Crystal; Symmetry; Case; Functional; Remark; Calculated lowest direct bandgap [eV]
iridium diarsenide; P2_1/c; fixed CoAs2 cell; DFT-HSE06; -; 1.767
BeZnTe2; R3m; +1.5% biaxial strain in the (0001) plane; DFT-HSE06; -; 2.865
ReBa2H7; Cm; -; DFT-r2SCAN; -; 1.935
ScHfTaO6; P42nm; +3% uniaxial strain along [100]; evGW0@r2SCAN; -; 5.608
thenardite-type cadmium orthosilicate; -; -; DFT-HSE06; -; 3.316
BAl3Sb4; R3m; under 1.5 GPa pressure; TASK; doubtful: the gap is so narrow that the bands may be crossed or inverted; 0.049
lithium niobite; P6_3/mmc; +1% [11-20] uniaxial strain; DFT-HSE06; -; 2.282
CdI2-type silicon disulfide; -; sheared by +1.2% between the [11-20] and [0001] axes; r2SCAN+rVV10; -; 2.302